Computed values

Q: What does r²SCAN give for TiVC (R3m, no. 160)?
A: The density of states within about 0.2 eV of the Fermi level is 0.829 states/eV per atom, the mean Fermi velocity is 2.843 10⁵ m/s, the Drude plasma energy (mean over directions) is 4.269 eV, the Drude plasma energy (in the basal plane) is 4.061 eV, the Drude plasma energy (along c) is 4.655 eV and the resistivity times mean free path, ρλ (mean over directions) is 9.177 10⁻¹⁶ Ω m².

Task: estimate the PBEsol result for HfC2 (P6/mmm, no. 191) (keeping the HfB2 lattice).
Answer: density of states within about 0.2 eV of the Fermi level 0.291 states/eV per atom and mean Fermi velocity 8.243 10⁵ m/s

Q: What does r²SCAN give for AlB2-type ZrB2 (+1.6% [11-20] uniaxial strain, lateral dimensions fixed)?
A: The density of states within about 0.2 eV of the Fermi level is 0.097 states/eV per atom, the Drude plasma energy (mean over directions) is 4.406 eV, the resistivity times mean free path, ρλ (mean over directions) is 23.85 10⁻¹⁶ Ω m², the energy relative to the unstrained cell is 4.639 meV/atom and the uniaxial stress, positive in tension is 8.833 GPa.

Task: estimate the PBEsol result for B2 ScAu.
Answer: density of states within about 0.2 eV of the Fermi level 0.770 states/eV per atom and mean Fermi velocity 5.156 10⁵ m/s

Task: estimate the PBE result for Ca2N (R-3m, no. 166).
Answer: density of states within about 0.2 eV of the Fermi level 0.293 states/eV per atom and mean Fermi velocity 4.722 10⁵ m/s

Task: estimate the LDA result for CaNi2Ge2 (I4/mmm) (on the lattice of CaPd2Ge2).
Answer: density of states within about 0.2 eV of the Fermi level 0.586 states/eV per atom

Q: What does PBE give for B2 ZrRu (Pm-3m, no. 221) (6 GPa)?
A: The density of states within about 0.2 eV of the Fermi level is 0.308 states/eV per atom, the mean Fermi velocity is 6.920 10⁵ m/s, the Drude plasma energy (mean over directions) is 4.940 eV and the resistivity times mean free path, ρλ (mean over directions) is 15.74 10⁻¹⁶ Ω m².

Q: What does AM05 give for MgCu2-type ZrW2 ((110) plane strained biaxially by +1%)?
A: The density of states within about 0.2 eV of the Fermi level is 0.461 states/eV per atom.